Computed values

GdLa2O4Cl (space group P4/mmm) | SOGGA | mh* (harmonic average over directions) 1.524 m_0 | largest local magnetic moment (spin contribution) 6.777 μB
Hf4Pt4TlInSb2 (space group I-4) | r2SCAN | mh* (harmonic average over directions) 0.386 m_0